{"formula": "fcc Co (111) surface", "case": "22.1 Å film", "xc": "PBE", "calculated bandgap energy [eV]": 0.00, "experiment": "bulk Co (A1, Fm-3m): band gap = 0 eV (metallic, no gap)"}